First-principles data

We ran RPBE//r2SCAN+rVV10 on the reaction C4H9S* + H2 → BuSH + H* at a full inhibitor layer of butanethiol (bound by BuSH → C4H9S* + ½ H2; 5.7 per nm²) on clean (0001) facet of Ru (A = 1.57 nm² per cell) (remark: r2SCAN+rVV10 missed its lab check on layers' densities and losses) and found that its reaction energy (from the separated reactants to the adsorbed products) is 0.91 eV, its reaction energy (from the separated reactants to the separated products) is -0.63 eV and its desorption energy of the gaseous product is -1.54 eV.

When AlI* + * → Al* + I* on Mo(111), with * a surface site is calculated with optB88-vdW//rev-vdW-DF2 (remark: this method puts whole depositions too far uphill), the reaction energy (each species adsorbed separately) is -0.68 eV.

We ran RPBE//rev-vdW-DF2 on the decomposition of adsorbed BHOC(CF3)(CHC(CF3)(O)) to adsorbed hfac and BH on Rh(211) (hfac: hexafluoroacetylacetonate) (remark: not checked against measurements) and found that its reaction energy (each species adsorbed separately) is 0.21 eV.

When the reaction W((CH3)3CN)2(CH3NCH2)(N(CH3)2)* → W((CH3)3CN)2(N(CH3)2)* + CH3NCH2* on W(110) is calculated with RPBE//rev-vdW-DF2 (remark: this method puts whole depositions too far uphill), the reaction energy (each species adsorbed separately) is -1.24 eV.